[rMS-RPBEl] Co2PtNi [I4/mmm], -1% biaxial strain in the (100) plane: total magnetic moment per atom = 1.2 Bohr magnetons per atom
[optB86b-vdW] Al2HfZn3 [P4/mmm]: N(E) within ~0.2 eV of EF = 0.403 states/eV per atom
[DFT (r2SCAN)] Pt2AgB [P-3m1]: direction-averaged ρλ = 15.09 10⁻¹⁶ Ω m², ρλ perpendicular to the c-axis = 17.09 10⁻¹⁶ Ω m², ρ0λ along c = 12.22 10⁻¹⁶ Ω m², Poisson's ratio (Voigt–Reuss–Hill average) = 0.399, polycrystalline longitudinal sound velocity = 3.767 km/s, transverse elastic wave velocity in the polycrystal = 1.543 km/s
[MACE-MPA-0 (machine-learned potential)] PdPtTi₂ [Cmmm]: formation energy per atom = -0.7 eV/atom
[PBEsol+DMFT] TiNiCuIn [F-43m]: maximum dynamically screened moment of a d shell in the paramagnetic state = 0.135 μ_B, maximum instantaneous local moment of a d shell = 1.656 μ_B, quasi-particle mass in units of the bare band mass = 1.236
[DFT (PBEsol)] ordered Sc₀.₅Al₀.₅N [R3m], +2% biaxial strain in the (0001) plane (remark: without LO-TO splitting): top zone-centre optical mode = 671 cm⁻¹
[SCAN] MgLa2Y [P4mm], +1.6% biaxial strain in the (001) plane, other dimensions held: N(E) within ~0.2 eV of EF = 1.290 states/eV per atom, ⟨vF⟩ = 2.837 10⁵ m/s, strain energy Es = 2.906 meV atom⁻¹, direction-averaged in-plane stress σip (positive for tension) = 0.997 GPa
[DFT (r2SCAN)] PtRuSc₂ [P4/mmm]: lowest optical phonon frequency at Γ (imaginary shown as negative) = 126.4 cm⁻¹
[DFT (LDA)] LiAgK₂TeSe [I2₁2₁2₁]: average volume per atom = 26 Å3/atom
[GFN1-xTB (tight binding)] Cu7Ge [Fm-3m]: average volume per atom = 14 Å3/atom
[BLYP] Ir4PdAuZn6 [I4/mmm]: N(E) within ~0.4 eV of EF = 0.448 states/eV per atom
[GFN1-xTB (tight binding)] In₄N₃Sb [Pm] (remark: doubtful: it relaxed to a cell whose proportions differ from the given one's by over 8%; without LO-TO splitting): top zone-centre optical mode = 438 cm⁻¹
[r2SCAN+rVV10] palladium diarsenide [Pnnm]: formation energy per atom = -0.3 eV/atom
[optPBE-vdW] WSeTe [C2/m], -3% biaxial strain in the (100) plane, other dimensions held: N(E) within ~0.2 eV of EF = 0.289 states/eV per atom, strain energy Es = 28.72 meV atom⁻¹, direction-averaged in-plane stress σip (positive for tension) = -6.247 GPa
[DFT (LDA)] AuCs₃I₂ [I4/mmm]: bulk modulus B0 = 13 GPa
[r2SCAN+D4] potassium hexafluorobromate [R3̄]: formation energy per atom = -1.6 eV/atom
[DFT (r2SCAN)] Al₄Ga₃N₇ [R3m]: formation energy per atom = -1.2 eV/atom
[DFT (r2SCAN)] Cd3Zn5S5Se3 [P3m1]: calculated band gap Eg = 1.6 eV
[sX-LDA] Ga₃N₂As [P6₃mc]: calculated band gap Eg = 0.0 eV
[DFT (LDA)] GaInSbAs [P4/nmm] (remark: doubtful: it includes the strain energy of another functional's geometry): mixing enthalpy with respect to P4/nmm InGaSb₂ and P4/nmm InGaAs₂ = 0.203 meV atom⁻¹
[DFT (r2SCAN)] ordered Hf₀.₅Ti₀.₅Te₂ [Imm2] (remark: doubtful: the result may have an error that comes from the set-up or the analysis): average first-shell bond length around the Te site = 2.810 Å
[PET-MAD-S 1.6 (machine-learned potential)] ordered Hf₁.₅Ti₀.₅Rh [P4/mmm]: bulk modulus B0 = 127 GPa
[DFT (r2SCAN)] PtRu₃Lu₂ [R3̄m]: N(E) within ~0.2 eV of EF = 0.634 states/eV per atom, Hill-averaged shear modulus GH = 70.99 GPa, isotropic Young's modulus in the Voigt–Reuss–Hill (VRH) scheme = 189.6 GPa, C11 = 294.5 GPa, C12 = 182.5 GPa, C13 = 119.2 GPa
[DFT (PBEsol)] LaYSe3 [Pnma]: formation energy per atom = -2.0 eV/atom
[LDA (VWN)] Pb2TiNbO6 [P4/mmm]: N(E) within ~0.2 eV of EF = 0.246 states/eV per atom
[PET-MAD-S 1.6 (machine-learned potential)] ordered GaP₀.₂As₀.₈ [I4̄m2], +1.6% biaxial strain in the (001) plane, other dimensions held: strain energy Es = 5.149 meV atom⁻¹, direction-averaged in-plane stress σip (positive for tension) = 2.241 GPa
[DFT (PBEsol)] BeLiP [P6₃/mmc]: formation energy per atom = -0.1 eV/atom
[hybrid DFT (HSE06)] Mg2Cd3S4Se [R3m]: a = 4.135 Å, lattice parameter c = 50.71 Å, mass density = 3.934 g/cm3, mean nearest-neighbour (NN) spacing = 2.512 Å
[DFT (LDA)] CrNi5 [Cmmm], on the lattice of WNi5: N(E) within ~0.2 eV of EF = 1.658 states/eV per atom, spin polarization near EF = 30.11 %, largest single-site spin moment (m_max) = 1.406 μ_B
[mBEEF] Mo₃Ti₃Ge₂Si [P6̄2m]: formation energy per atom = -0.5 eV/atom
[revTPSS] SnGe [P3m1], -0.75% biaxial strain in the (11-20) plane: average volume per atom = 29 Å3/atom
[hybrid DFT (HSE06)] ZnLiCsF₆ [P312]: average volume per atom = 17 Å3/atom